First-principles data

r2SCAN+rVV10 run on pristine am-InGaZnO₄ surface, surface Zn atom (bonded to 3 O, and to N of the adsorbate; 1.7 Å below the adsorbate-free surface's top heavy atom) beside intact adsorbed aniline, coverage 0.86 per nm² (remark: one small patch, and a learned potential made the glass) finished: min. Zn-O bond distance = 1.90 Å, largest bonded Zn–O distance = 2.02 Å, Zn–N bond length to the adsorbate = 2.08 Å
r2SCAN+rVV10 run on adsorbate-free wurtzite-type ZnO(10-10), surface Zn atom (bonded to 3 O, and to Cl of the adsorbate; 0.1 Å below the adsorbate-free surface's top heavy atom) beside the adsorbed product of the step MoO2Cl2 → MoO2Cl* + Cl*, coverage 0.75 per nm² (remark: the product may have lower forms) finished: min. Zn-O bond distance = 1.85 Å, largest bonded Zn–O distance = 2.01 Å, Zn–Cl bond length to the adsorbate = 2.35 Å